Computed values

LaAuGa2Al4 (P4/mmm) was studied in DFT (LDA), where its DOS within ~0.2 eV of E_F equals 0.250 states/eV per atom.